First-principles data

Within RPBE, Ru substituting for Al at the Σ3 (112)[1-10] symmetric tilt grain boundary of L1₂ Al3Sc (with 0.61 solute atoms per square nanometre) (remark: not checked against measurements) is found to have a segregation energy from the same sort of site in bulk Al3Sc (negative if bound) (most stable site) of -0.14 eV.